First-principles data

According to GGA-PBE, HfSnGeSiO8 (space group Pmmm, #47) (remark: doubtful: it includes the strain energy of another functional's geometry) has a mixing enthalpy with respect to Pmmm HfGe2SiO8 and Pmmm HfSn2SiO8 of 30.99 meV atom⁻¹.

According to PBE+D3(BJ), a (11-20)-oriented InBP2 surface (space group R3m, #160) (5.4-Å-thick slab) (remark: doubtful: it includes the strain energy of another functional's geometry) has an E_surf of 0.4 J/m2.

According to revPBE, La substituting for Sr (site 2 of 3) in Sr3ZrTiRuO9 (space group P3m1) (11.1% La) has an average DOS within approximately ±0.4 eV of the Fermi level of 0.209 states/eV per atom, an electron spin polarization in an energy window around EF of -68.63 %, a net spin magnetization integrated over the cell of 4.975 μ_B and a highest spin magnetic moment among all atomic sites of 1.162 μ_B.

At the GGA-PBEsol level, RuFe2Ni (space group P4/mmm, #123) shows a lattice parameter along the a axis of 2.980 Å, a unit-cell parameter c of 5.195 Å, a mass density of 9.769 g cm⁻³, a mean nearest-neighbor separation of 2.443 Å and a shortest interatomic contact of 2.409 Å.

According to RPBE, a slab model of the (110) surface of CoSi2 (ca. 11 Å thick, outermost silicon exchanged for copper) has an average DOS within approximately ±0.2 eV of the Fermi level of 0.562 states/eV per atom, an electron spin polarization in an energy window around EF of -2.50 % and a highest spin magnetic moment among all atomic sites of 0.360 μ_B.

At the PET-OMAD-S+D3(BJ) (machine-learned potential) level, In5GaSe6 (space group Cm, #8) (remark: without LO-TO splitting) shows a highest phonon wavenumber at q = 0 (without LO–TO splitting) of 258 cm^-1.

At the SevenNet-l3i5 (machine-learned potential) level, Cd_Zn⁰ in ordered Cd0.5Hg0.25Zn0.25S (space group P3m1, #156) (supercell size: 32 atoms, reference: pure elements) shows a formation enthalpy of 0.1 eV.

According to PET-MAD-S 1.6 (machine-learned potential), ordered AlP0.75As0.25 (space group Cm, #8) has a bulk elastic modulus of 76 GPa.

According to GGA-PBEsol, the (10-10) surface of ScInF6 (space group R-3) (4.9 Å film) (remark: doubtful: the cells may differ in a second way, such as a distortion that only some of them made, so their differences needn't come from the stated change) has an electron affinity of 5.1 eV.

According to MACE-MPA-0 (machine-learned potential), a neutral Al vacancy (site 1 of 4) in Mo3Al8 (space group C2/m) (33-atom cell, Al-rich) has a formation enthalpy of 1.9 eV.

According to PET-MAD-S 1.6+D3(BJ) (machine-learned potential), Al2B3As4P (space group Cm, #8) has a polycrystalline longitudinal elastic wave velocity vl of 6.878 km s⁻¹, a shear sound speed (polycrystalline) of 4.184 km s⁻¹ and a Debye temperature from elastic constants of 542.5 K.

According to SevenNet-0 (machine-learned potential), Vac_Mo⁰ in Mo6PtAl (space group Pm-3, #200) (supercell size: 32 atoms, reference: pure elements) has a formation enthalpy of 2.0 eV.

At the DFT-LDA level, Al5GaP6 (space group P31m, #157) shows a calculated E_gap of 1.6 eV.

According to GGA-PBE, a (11-20)-oriented Cd3Se2Te surface (space group P3m1, #156) (8.8-Å-thick slab) has an ionisation energy of 5.5 eV.

At the r²SCAN level, Ge_Si (site 3 of 4) in TiTaSi4 (space group Amm2, #38) (25% Ge doping) shows a lattice parameter along the a axis of 3.614 Å, a b-axis lattice constant of 3.570 Å, a unit-cell parameter c of 13.87 Å, an average nearest-neighbor distance at the 8-coordinate dopant site of 2.624 Å and a relative change in volume per atom of 3.192 %.

At the GGA-PBEsol level, Vac_O⁰ (next to 1 Hf and 1 Nb) in Ba2HfNbO6 (space group P4/mmm, #123) (30 atoms/cell) shows an average outward movement of the atoms coordinating the defect site of 0.008 Å and a largest displacement of a host atom of 0.043 Å.

At the rVV10 level, AuTe2I (space group Pmma, #51) shows an average DOS within approximately ±0.4 eV of the Fermi level of 0.197 states/eV per atom.

At the GGA-PBEsol level, L12 CuNi3 shows a bulk elastic modulus of 215 GPa.

At the DFT-LDA level, a (001)-oriented PdSe2 surface (space group Pa-3, #205) (6.1-Å-thick slab) shows a mean nearest-neighbor separation of 2.452 Å, a film thickness measured between the outermost atomic centers of 4.587 Å and a shortest interatomic contact of 2.431 Å.

According to GGA-PBEsol, B_C in Cs2PdC2 (space group P-3m1, #164) (on 1 of 12 sublattice sites) (remark: doubtful) has a net spin magnetization integrated over the cell of 1 μ_B and a highest spin magnetic moment among all atomic sites of 0.318 μ_B.

At the RPBE level, Cl_O (site 3 of 6) in ordered W0.5Mo0.5O3 (space group Pc, #7) (4.17% Cl doping) shows a calculated largest eigenvalue gap in the neighborhood of the Fermi level of 1.152 eV and a calculated E_LUMO − E_HOMO of 0.000 eV.

According to r²SCAN, N substituting for S in rock-salt SrS (space group Fm-3m) (1 in 27) has a lattice parameter along the a axis of 6.022 Å, an average nearest-neighbor distance at the 6-coordinate dopant site of 2.884 Å and a relative change in volume per atom of -1.041 %.

According to GGA-PBE, Vac_Si⁰ in ordered SrNiSi0.5Ge0.5 (space group Pmm2, #25) (24 atoms/cell) has an average DOS within approximately ±0.4 eV of the Fermi level of 0.752 states/eV per atom.

At the LAK level, Sn_Sb (site 2 of 2) in ordered AlAs0.25P0.25Sb0.5 (space group Pm, #6) (on 1 of 8 sublattice sites) (remark: doubtful: the moment doesn't fit the electron count, so bands are partly filled on this k-mesh) shows a net spin magnetization integrated over the cell of 0.555 μ_B and a highest spin magnetic moment among all atomic sites of 0.148 μ_B.